r²SCAN gives the Pt<sub>Sc</sub>[0] defect in Ca-Sc-Pt compound CaScPt<sub>4</sub> [F-43m] (24-atom simulation cell, with respect to the elemental phases) a ΔE<sub>f</sub> of 2.48 eV.
SevenNet-0 (machine-learned potential) predicts that the V<sub>Si</sub>[0] defect in SnSiGe<sub>2</sub> [P-4m2] (32-atom simulation cell, with respect to the elemental phases) has a ΔE<sub>f</sub> of 1.06 eV.
LDA gives a neutral Sc vacancy (site 2 of 2) in ScInN2 [P2/m] (24-atom cell, from the pure elements) (remark: doubtful: it includes the strain energy of another functional's geometry) a ΔE<sub>f</sub> of 9.51 eV.
optB86b-vdW gives the Y<sub>Nb</sub>[0] defect in monoclinic yttrium niobate (24-atom simulation cell, with respect to the elemental phases) (remark: doubtful: it includes the strain energy of another functional's geometry) a ΔE<sub>f</sub> of 3.50 eV.
WC predicts that the V<sub>Ga</sub>[0] defect in In<sub>5</sub>GaAs<sub>5</sub>Sb [P3m1] (48-atom simulation cell, with respect to the elemental phases) (remark: doubtful: it includes the strain energy of another functional's geometry) has a ΔE<sub>f</sub> of 2.81 eV.
GGA-PBEsol predicts that the Ti<sub>Hf</sub>[0] defect in hafnium titanate [Pc] (24-atom simulation cell, with respect to the elemental phases) (remark: doubtful) has a ΔE<sub>f</sub> of 2.08 eV.
r²SCAN predicts that a neutral Ti vacancy (site 2 of 2) in Ti2NbTa2C5 [Cm] (30-atom cell, from the pure elements) (remark: doubtful: it includes the strain energy of another functional's geometry) has a ΔE<sub>f</sub> of 6.05 eV.
r²SCAN predicts that a neutral Sc vacancy in CdSc2O4 [Fd-3m] (28-atom cell, from the pure elements) has a ΔE<sub>f</sub> of 14.18 eV.